Task: estimate the HSE06 on r²SCAN+rVV10 geometries result for layered hexagonal ZnO doped with 25 cat% Ca, held flat (in-plane lattice fixed to that of wurtzite (0001) at +2% biaxial strain, one Zn36Ca12O48 special quasirandom structure) (remark: not checked against measurements).
Answer: energy relative to the wz film 121.7 meV per formula unit

Task: estimate the DFT (r2SCAN) result for Si-site K (K(Si)) in TiSi [Pnma, no. 62] (remark: not checked against measurements).
Answer: K impurity formation energy, referenced to bulk K and bulk Si 6.85 eV

Task: estimate the PBE0-D3(BJ)//ωB97X-D3(BJ) result for the product complex of the gas-phase ligand exchange Al(CH3)2Cl + Al(N(CH3)2)3 → Al(N(CH3)2)(CH3)Cl + Al(N(CH3)2)2(CH3) (multiplicity: singlet) (remark: not checked against measurements).
Answer: enthalpy change from the free reactants at 298 K -251.9 kJ mol⁻¹

Task: estimate the DFT (r2SCAN) result for the 11 non-hydroxyl O atoms (those within 4 Å of the defect) at interstitial H (charge +1; as a hydroxyl; nearest metals Zn at 2.4 Å, In at 2.7 Å, In at 2.8 Å, Zn at 2.9 Å and Ga at 3.2 Å) in a-InGaZnO (In:Ga:Zn = 1:4:1) (remark: not checked against measurements; a learned potential made the glass; without the cell's charged background, about 0.2 eV higher per unit of positive charge).
Answer: mean O 1s ΔBE (initial state, same atoms, defective minus defect-free) 0.16 eV

Task: estimate the rev-vdW-DF2 result for the dissociation of adsorbed CH2NH into adsorbed CH2N and H on the Si/Ti-terminated Ti5Si3(0001) surface (remark: this method missed its lab check; the program warned about an electronic state).
Answer: activation energy (Ea) relative to the adsorbed reactant state 0.57 eV and ETS − E(gas-phase reactant) -2.26 eV

Q: What does RPBE//r²SCAN+rVV10 give for the reaction F(g) → F(surface) on initially bare HfN(100), after adsorbing 4.9 F per nm² (0.81 nm² cell) (remark: not checked against measurements; r2SCAN+rVV10's magnetism here may be an artefact)?
A: The cumulative average reaction energy up to this coverage, starting from zero is -5.90 eV.

Task: estimate the rev-vdW-DF2 result for the reaction Co(iPr-amd)2* → Co(CH3CH(CH3)NC(CH3)NC(CH3)CH3)(iPr-amd)* + H* on Co/Si-terminated CoSi(100) precovered with 3.8 I per nm² (1.56 nm² cell, iPr-amd: N,N'-diisopropylacetamidinate) (remark: this method missed its lab check on clean surfaces' barriers; the program warned about an electronic state; the search may have missed a lower arrangement of the layer; it binds differently on the clean surface).
Answer: ΔΔE_TS (covered − clean, each vs. gas phase) 2.39 eV

Q: What does r²SCAN+rVV10//rev-vdW-DF2 give for the reaction CH3CH* → CH3C* + H* on Al/Cu-terminated θ-CuAl2(101) (remark: not checked against measurements)?
A: The reaction energy with each species adsorbed separately is 0.35 eV.

Task: estimate the DFT (r2SCAN) result for polar orthorhombic (Pca21) Hf0.5Zr0.5O2 with Mg on 3.12% of the cation sites and Ta on 6.25% of the cation sites (stress-free, Zr15Hf14Ta2MgO64 SQS supercell, one configuration) (remark: not checked against measurements).
Answer: K_VRH 205 GPa and shear modulus G (VRH) 109 GPa

Task: estimate the rev-vdW-DF2 result for the band of the O-H stretch of hydrogen-bonded OH bonded to Ga and In (one mode per cell) at the reacting site after the step O-H* + HfCl4 → O-HfCl3* + HCl on amorphous InGaZnO4 surface carrying 6.9 × 10¹⁴ OH/cm² (slab model with a cell area of 1.2 nm²) (remark: one small patch, and a learned potential made the glass; the product may have lower forms).
Answer: average length of the bonds undergoing the stretching vibration 1.003 Å

Q: What does ωB97X-D3(BJ) give for gaseous Ti(NMe2)3(SMe)⁻ (doublet, anion of: tris(dimethylamido)(methanethiolato)titanium)?
A: The shortest Ti–N bond length (central atom to ligand) is 1.969 Å, the longest Ti–N distance from the central atom to a ligand is 1.981 Å, the d(Ti–S) is 2.413 Å, the smallest N–Ti–N bond angle is 108 deg, the ∠(N–Ti–N)_max is 112 deg and the minimum N-Ti-S angle is 107 deg.

Task: estimate the r²SCAN+rVV10 result for a slab of hexagonal wurtzite Zn0.67Mg0.33O(0001) in contact on both sides with the B-terminated surface of short-circuited TiB2(0001) electrodes (8 cation planes thick, ordered alloy with zigzag chains of the rarer cation, AlB2-type TiB2 strained to fit the film, abrupt single-domain model, at the interface that the polarization points toward) (remark: not checked against measurements; the electrode is strained by up to 7.3%; an electrode reconstructed).
Answer: d_int (last cation plane of the film to first plane of the electrode) 2.20 Å, buckling of the first electrode layer 0.02 Å, total Bader charge in the interface-side half of the electrode slab -3.69 e/nm², mean O Bader charge (outermost O sites of the film) -1.39 e and z(outermost O) − z(outermost cations) in the film (z pointing outward) -0.71 Å